{"compound": "C replacing O, plus added H, near the interface of an amorphous SiO2 layer on amorphous InGaZnO4", "system": "distance from interface 2 into the amorphous InGaZnO4: 2.2 Å", "method": "HISS", "remark": "one site in one model; includes a wider rearrangement of the stack; an unsure charge correction; the passivant doesn't stay bonded at the defect; not checked against measurements", "passivation reaction energy referenced to H2 molecules, with the Fermi level at mid-gap of amorphous InGaZnO4 (negative = exothermic) [eV]": -1.65}